First-principles data

Calculations on a neutral palladium vacancy defect in Bi4AuPd2 (space group R-3m, no. 166) (28-atom supercell, referenced to the pure elements) with r²SCAN yield an E_form of 1.02 eV. With LDA, we obtain for a neutral nitrogen vacancy defect (next to 2 Ca, 3 Y and 1 Zr) in Zr2Y3CaN6 (space group C2/m, no. 12) (36-atom supercell, referenced to the pure elements) (remark: doubtful: it includes the strain energy of another functional's geometry) an E_form of 4.30 eV. With HSE06, we obtain for a neutral Sn-on-Zr antisite (6-fold site) in Zr10NiSnSb4 (space group C2) (32-atom cell, from the pure elements) (remark: doubtful: it includes the strain energy of another functional's geometry) an E_form of 1.58 eV. Calculations on a neutral palladium vacancy defect (12-fold site) in SnPd5Si (space group P4/mmm, no. 123) (28-atom supercell, referenced to the pure elements) with r²SCAN+rVV10 yield an E_form of 1.32 eV.